Calculated properties

In4HgTe3 (space group P2/c), neutral vacancy on the Te sublattice (V_{Te}), tellurium-rich environment; r2SCAN+rVV10; formation energy: 1.34 eV
double perovskite TaCoCa2O6; r2SCAN+U; volume per atom: 11.0 Å3/atom
Gd3MgRu2 (space group P4/mmm); r2SCAN; net magnetization: 3.60 Bohr magnetons per atom
Al2SiTe (space group I-42d), interstitial Co; the study of a defect (r2SCAN, against HSE06's band edges); defect formation energy E_f (EF at midgap, most favorable chemical potentials): 2.93 eV; formation energy of the interstitial with the Fermi level at midgap, referenced to the pure element: 1.37 eV
double perovskite MgLa2GeO6; HSE06 (on a learned potential's structures, which DFT didn't relax again where its forces were small, with any size correction from that potential's own relaxations, and in HSE06's lattice) (remark: here with no correction for the supercell's size); Em (Cu_i, lowest-barrier path, HSE06): 0.677 eV
Re4InC14O14I3 (space group P-1), (1-10) surface; r2SCAN+rVV10 (remark: perhaps lowered by a distortion); surface energy σ: 0.06 J/m^2
MgCdSi2As4 (space group I-4); r2SCAN; ρ: 4.32 g/cm3; signed distance to the hull of all other phases (positive above): -2 meV/atom; cohesive energy of the solid: 3.26 eV/atom
A15 V3Pt (space group Pm-3n); r2SCAN; formation energy per atom: -0.49 eV/atom
In2AlN3 (space group Cmc21); r2SCANh; calculated direct band gap: 2.02 eV; calculated Eg^SOC: 2.02 eV; ρ: 6.13 g/cm3; signed distance to the hull of all other phases (positive above): 11 meV/atom
Ba2ScIrO6 (space group Fm-3m); r2SCAN; elastic shear modulus: 93 GPa; modulus of elasticity: 234 GPa
AuSi31 (space group Cm); r2SCAN; volume per atom: 20.1 Å3/atom
MnNbGe (space group P-62m); r2SCAN; formation energy per atom: -0.43 eV/atom
Ruddlesden–Popper Ti2Sr3O7 (space group I4/mmm), substitutional Y impurity at the Ti site (Y_{Ti}); the study of a defect in DD-RSH-CAM (with r2SCAN's lattice and size correction); DD-RSH-CAM donor ionization energy: 3.52 eV; defect acceptor ionization energy EA − EV from DD-RSH-CAM: 1.38 eV; distance of the deepest charge transition level from the closer band edge, calculated with DD-RSH-CAM: 1.38 eV
SnMgF4 (space group C2); HSE06+D3; net magnetization: 0.00 Bohr magnetons per atom
GaZr3C2 (space group P63/mmc), dilute limit of W doping; PBEsol; solution energy of W on the Zr site: -0.02 eV; Zr-site substitutional solution enthalpy of W at solute saturation: -0.02 eV; relaxation volume of W on the Zr site: -9.0 Å^3
ScCd3 (space group P63/mmc), (11-20) surface; r2SCAN+rVV10 (remark: perhaps lowered by a distortion); surface energy σ: 1.13 J/m^2